Computed values

optB88-vdW//r2SCAN+rVV10 gives the reaction MoO2Cl2 → MoO2Cl* + Cl* on bare Mo(110) (1.12 nm² cell) (remark: not checked against measurements; other bonds change too) a reaction energy from the separated reactants to the adsorbed products, with the surface annealed of -5.30 eV. r2SCAN+rVV10//rev-vdW-DF2 gives the decomposition of surface-bound N2 to 2 surface-bound nitrogen atoms on the Ru(0001) facet (remark: not checked against measurements) a reaction energy relative to isolated adsorbed species, without coadsorbate interactions of -1.90 eV.